DFT results

Compound, Space group, Functional, Result
CuSc2SbO6, R3, r²SCAN with spin–orbit coupling, valence spin splitting 15 meV; valence spin splitting coefficient α 0.11 eV Å; conduction spin splitting 0.00 meV
LaAgZn2, Cmcm, r2SCAN meta-GGA, width of hyperbolic range 0.00 eV; mean interband ε2 from 800 to 2500 nm 44
Ca2LaZn2, P4/mbm, r2SCAN meta-GGA, energy of formation -0.20 eV per atom
Mn6GeSi, Amm2, r2SCAN meta-GGA, bulk modulus 97 GPa